Calculated properties

r2SCAN+rVV10 run on Na2SeO3 (No. 14) finished: calculated band gap = 4.71 eV
HSE06 run on Si(BO3)F (No. 146) finished: calculated band gap = 8.06 eV
HSE06 run on Ti2Ta2O9 (Pmmn) finished: calculated band gap = 4.68 eV
r2SCAN run on TlLaSn3Se5 (No. 160) finished: calculated band gap = 0.82 eV
r2SCAN+rVV10 run on CaLa3Te4 (No. 221) finished: calculated band gap = 0.00 eV
G0W0 with spin-orbit coupling run on Sr2CdBiAs (Cmc21) finished: calculated band gap = 0.65 eV
HSE06 run on CuI (No. 129) finished: calculated band gap = 2.85 eV [experimental value: CuI (F-43m): band gap 3.0 eV (approximate)]
r2SCAN run on Ga2TaNb3O12 (C2/m) finished: calculated band gap = 0.74 eV